First-principles data

formula & space group & method & G-modulus [GPa] & Young's modulus E [GPa] & lateral contraction ratio ν & D_calc [g/cm³] & bulk modulus −V(∂P/∂V) [GPa] & A_U \\
\hline
potassium tetraperoxovanadate & I-42m, No. 121 & r²SCAN & 19.9 & 51.1 & 0.29 & 2.88 & 38.9 & 0.62 \\
yttrium gallium sulfide Y4GaS3 & I4/mmm, No. 139 & r²SCAN & 55.7 & 137 & 0.23 & 4.84 & 84.2 & 0.76 \\
Fe3Ir5 intermetallic & Cmmm, No. 65 & r²SCAN & 140 & 360 & 0.28 & 17.3 & 276 & 0.59 \\
PrAgPb intermetallic & P63mc, No. 186 & r²SCAN & 37.0 & 93.6 & 0.26 & 9.44 & 64.7 & 0.20 \\